[DFT-LDA] Sc5Bi3O4S8 (space group Imm2) (remark: doubtful: it includes the strain energy of another functional's geometry): ΔE_f = -1.95 eV per atom
[DFT-LDA] NpAsS (space group P4/nmm): ΔE_f = -1.03 eV per atom
[GGA-PBEsol] CsRbH2Cl4 (space group I422): ΔE_f = -1.35 eV per atom
[r²SCAN] LaRuIrB2 (space group I-4m2): ΔE_f = -0.68 eV per atom
[N12] Ba2ZnAsSb (space group P21/m) (remark: doubtful: it includes the strain energy of another functional's geometry): ΔE_f = -0.73 eV per atom
[HSE] VIr2Zn (space group P4/mmm) (remark: doubtful: it includes the strain energy of another functional's geometry): ΔE_f = -0.50 eV per atom
[DFT-LDA] VPd3Cu2 (space group P4/mmm) (remark: doubtful: it includes the strain energy of another functional's geometry): ΔE_f = -0.14 eV per atom
[r²SCAN] MgCu2In (space group P63/mmc): ΔE_f = -0.10 eV per atom